Simulation summary

Task: estimate the HSE06 on r2SCAN geometries result for the intrinsic stacking fault on (111) in GaP (F-43m).
Answer: fault energy per unit area 39.1 mJ/m²

Task: estimate the r2SCAN molecular dynamics result for one impact of a neutral 6.8 eV Xe atom on clean (111) surface of platinum (impact at 45° to the surface normal on a slab at 0 K, incoming line at perpendicular distances of 1.63 and 1.95 Å from two uppermost Pt atoms, depth positive below the highest host atom and negative above) (remark: one trajectory, not a mean).
Answer: ΔE_pot(t = 1.3 fs) -0.06 eV, ΔE_pot(t = 24 fs) -0.10 eV, ΔE_pot(t = 44.4 fs) -0.12 eV, ΔE_pot(t = 64.8 fs) -0.04 eV, ΔE_pot(t = 85.5 fs) 0.36 eV and ΔE_pot(t = 107.2 fs) 1.33 eV

Task: estimate the r2SCAN result for an O atom (bonded to 3 In; 3.25 Å from the defect) at interstitial H (charge -1; as a hydroxyl; nearest metals In at 2.7 Å, In at 2.8 Å, In at 2.8 Å, Ga at 2.8 Å and Ga at 2.9 Å) in reduced-density amorphous InGaZnO4 (ρ = 4.75 g cm⁻³) (remark: not checked against measurements; a learned potential made the glass; it may ionize in a larger cell; metals trap two of the electrons, and in HSE06 such forms are almost never as stable as charge +1; includes a lasting rearrangement of the glass; without the cell's charged background, about 0.2 eV higher per unit of positive charge; with the core hole its sign may differ).
Answer: O 1s binding energy shift in the initial-state approximation, relative to the O mean in the pristine film -0.44 eV and defect-induced initial-state shift in the O 1s binding energy of the same atom -0.17 eV

Q: What does LDA on r2SCAN geometries give for the (111) SISF in TiAl (titanium monoaluminide) (P4/mmm) (fault vector 1/6[11-2]) (remark: the same calculation in r2SCAN missed its lab check)?
A: The fault energy per unit area is 165 mJ/m².

Task: estimate the CCSD(T)//ωB97X-D3(BJ) result for S atom elimination from HfS2 upon gas-phase electron capture to leave the HfS⁻ anion (remark: not checked against measurements).
Answer: thermochemical threshold E_th(0 K) 3.24 eV

Task: estimate the r2SCAN ΔSCF on r2SCAN+rVV10 geometries result for a C atom (bonded to 3 H and N; one of 2 alike) of intact adsorbed HNMe2 on Si-terminated bare CoSi2(111) surface (outermost trilayer Si-Co-Si) (adsorbate coverage of 0.91 per nm²) (remark: its lab check passed, but had no case like this).
Answer: E_B(C 1s) (E_F = 0, calibrated to one experimental line) 285.98 eV

Q: What does rev-vdW-DF2 give for atomic F adsorbed on Si-terminated C54-TiSi2(111) precovered with 8.8 Si per nm² (1.36 nm² cell)?
A: The net Bader charge of the adsorbate is -0.86 e, the ΔWF on adsorption is 0.13 eV and the highest-frequency harmonic mode of the adsorbate is 619 cm-1.

Q: What does r2SCAN-D4//ωB97X-D3(BJ) give for Br atom elimination from SiOFBr upon gas-phase electron capture to leave the SiOF⁻ anion (remark: not checked against measurements)?
A: The thermochemical threshold E_th(0 K) is 0.95 eV.

Task: estimate the RPBE//rev-vdW-DF2 result for atomic P adsorbed on Si-terminated MnP-type RhSi(011) (axes b < a < c) (remark: the same calculation in rev-vdW-DF2 missed its lab check).
Answer: formation energy w.r.t. PH3(g) + H2(g) -0.57 eV

Q: What does LAK on r2SCAN geometries give for a Ga atom (bonded to 5 O; 2.51 Å from the defect) at interstitial H (charge -1; as a hydroxyl; nearest metals Ga at 2.4 Å, Ga at 2.5 Å, Ga at 2.5 Å, Ga at 2.6 Å and Ga at 2.9 Å) in amorphous Ga2O3 (remark: such values missed their lab check; a learned potential made the glass; metals trap two of the electrons, and in HSE06 such forms are almost never as stable as charge +1)?
A: The ⁷¹Ga NMR quadrupolar coupling parameter C_Q is 7.1 MHz.

Task: estimate the transition-state theory on rev-vdW-DF2//r2SCAN+rVV10 (no better than guessing on published processes) result for the initial uptake of Mo(CO)6 after the inhibitor pyridine (100 Pa; a full layer wherever it stays) on clean molybdenum (110) versus OH-terminated amorphous SiO2 (4.1 OH/nm²) (partial pressure of the precursor: 10 Pa) (remark: this method missed its lab check on sticking probabilities; first steps on ideal surfaces, not a film's selectivity; one patch of a glass that a learned potential made; the slab has a lower form; this approach missed its lab check on selectivity; uptake on Mo(110) is rough).
Answer: base-10 logarithm of the uptake rate on Mo(110) relative to SiO2 at 150 °C -31.9, base-10 logarithm of the uptake rate on Mo(110) relative to SiO2 at 250 °C -26.4 and base-10 logarithm of the uptake rate on Mo(110) relative to SiO2 at 350 °C -22.6

Task: estimate the r2SCAN result for the Si-C pair (Si on Cu's site and interstitial C) in Cu (Fm-3m) (108-site supercell, 4.04 Å apart, sharing 1 host neighbour, C beside 6 Cu).
Answer: d_min(C-Cu) 1.90 Å